Calculated properties

- SnTe3 [P4/mmm, No. 123], In_{Sn} center, on 1 of 8 sublattice sites: r²SCAN substitution energy -0.22 eV
- C14 Cr2Ti, Si_{Cr} center (6-fold site), on 1 of 24 sublattice sites: MACE-MPA-0 (machine-learned potential) substitution energy -1.67 eV
- PtSnS3Te [Cm, No. 8], P_{Te} center (site 1 of 2), on 1 of 4 sublattice sites: r²SCAN (remark: doubtful: it includes the strain energy of another functional's geometry) substitution energy 0.78 eV
- ZnCd5S4Se2 [P1, No. 1], Cl_{S} center (site 1 of 4), on 1 of 8 sublattice sites: PET-OMat-S (machine-learned potential) substitution energy 0.01 eV
- RhCr [P4/mmm, No. 123], Pd_{Rh} center, on 1 of 16 sublattice sites: r²SCAN substitution energy 0.49 eV
- CuBi, Sb substituting for Bi (11-fold site) in a sheet, 1 in 16: r2SCAN+SOC (remark: doubtful: it includes the strain energy of another functional's geometry) substitution energy -0.02 eV
- YZrN2 [R-3m], Ti substituting for Zr, 1 in 7: r2SCAN+SOC (remark: doubtful: it includes the strain energy of another functional's geometry) substitution energy 0.74 eV
- Sn2LaMg [I-42m, No. 121], Y_{La} center (12-fold site), on 1 of 8 sublattice sites: r2SCAN+SOC (remark: doubtful: it includes the strain energy of another functional's geometry) substitution energy 0.25 eV